{"formula": "K2TlInCl8", "sg": "I-4", "case": "at 3 GPa", "xc": "PET-OMAD-S (machine-learned potential)", "volume [Å3/atom]": 25.8}
{"formula": "LiYPtSi", "sg": "F-43m, No. 216", "xc": "DFT-PBEsol", "volume [Å3/atom]": 16.3}
{"formula": "Na₃AuSe₂", "sg": "R-3c, No. 167", "xc": "DFT-r2SCAN", "volume [Å3/atom]": 25.8}
{"formula": "KMoCl₆", "sg": "R-3, No. 148", "xc": "DFT (LDA)", "volume [Å3/atom]": 25.0}